First-principles data

In$_{2}$PBr (P$\bar{6}$m2) by DFT (LDA) => formation energy -0.22 eV per atom
Bi$_{2}$Te$_{2}$S (R3m) by PBE+D3(BJ) => formation energy -0.28 eV per atom
In$_{3}$Pb (Cmmm) by PET-OMAD-S (machine-learned potential) (remark: doubtful) => shear modulus (Hill average) 7.51 GPa, Young's modulus (Hill average) 21.26 GPa, Poisson's ratio (Hill average) 0.416, longitudinal speed of sound in a polycrystal 2.469 km/s, transverse speed of sound in a polycrystal 0.937 km/s, elastic Debye temperature 105.8 K
Mn3Co2O5 (R-3m), -0.75% biaxial strain in the (11-20) plane by DFT-PBE => calculated band gap 0.00 eV
MoNb4CN4 (R3m) by PET-OMat-S (machine-learned potential) => formation energy -0.70 eV per atom
AlMo (P3m1) by DFT-PBE => density of states within about 0.2 eV of the Fermi level 0.895 states/eV per atom
Li$_{4}$BaN$_{2}$ (I4$_{1}$/amd) by MACE-MPA-0 (machine-learned potential) => volume 15.2 Å³ per atom
NaAuC$_{2}$N$_{2}$ (R$\bar{3}$), external pressure of 5 GPa by DFT-r2SCAN => volume 14.8 Å³ per atom
Hf$_{3}$Ti$_{3}$PtAl$_{2}$ (Amm2) by DFT-PBE => formation energy -0.42 eV per atom
Ru$_{3}$Rh (P$\bar{6}$m2), -0.5% isotropic strain within the (0001) plane by DFT-PBE => density of states within about 0.2 eV of the Fermi level 0.895 states/eV per atom, mean Fermi velocity 5.233 10⁵ m/s, energy relative to the unstrained cell 1.189 meV/atom, mean in-plane stress, positive in tension -3.076 GPa
WReS2Se2 (P3m1) by PBE+D3(BJ) => formation energy -0.49 eV per atom
ordered W$_{0.5}$Mo$_{0.5}$S$_{2}$ (P$\bar{3}$m1), +0.5% isotropic strain within the (0001) plane by PBE+D3(BJ) (remark: without LO-TO splitting) => highest zone-center phonon 466 cm⁻¹
Ba2SnTiO6 (Amm2) by MACE-MPA-0 (machine-learned potential) => formation energy -2.77 eV per atom
TiSi3O8 (Cmmm), -2.4% biaxial strain in the (100) plane by DFT (LDA) => electron effective mass 1.58 electron masses
MgSnZn$_{2}$O$_{4}$ (Cm), uniaxial strain ε = +3% along [001] by DFT (LDA) => hole mass (harmonic mean over directions) 1.336 m_e, energy relative to the unstrained cell 2.613 meV/atom, uniaxial stress, positive in tension 2.287 GPa
Sm3Co2Cu2P4 (P-3m1) by DFT-PBE => lattice constant a 3.924 Å, lattice constant c 14.56 Å